Calculations on the reaction O-[C3H9Si]* + Hf(NMe2)4 → O-Hf(NMe2)3* + [C3H9Si]NMe2 (Hf(NMe2)4 = tetrakis(dimethylamido)hafnium) at a full inhibitor layer of (dimethylamino)trimethylsilane (bound by SiMe3(NMe2) + H* → SiC3H9* + C2H7N; 3.1 per nm²) on surface-hydroxylated (1̄11)-oriented monoclinic HfO₂ carrying 2.3 terminally bound and 2.3 bridged OH per nm² (in-plane cell area 1.31 nm², pressure of the gas 10 Pa) with transition-state theory on r2SCAN+rVV10 (remark: not checked against measurements; from a constrained structure, not a true saddle; with estimated vibrations) yield an Ea(from adsorbed state, 250 °C) in the Arrhenius rate law of 3.41 eV, a log10 of the rate constant from the adsorbed state in s⁻¹ at 250 °C of -26.3 and a log10 of the reactive sticking probability at 250 °C of -40.1.